Simulation summary

1. CsVAs2S7 [C2, No. 5]: PBEsol electronic density of states near the Fermi level (within about 0.4 eV) 0.330 states/eV per atom, spin polarization ratio near the Fermi energy 43.90 %, largest atomic spin magnetic moment 1.357 Bohr magnetons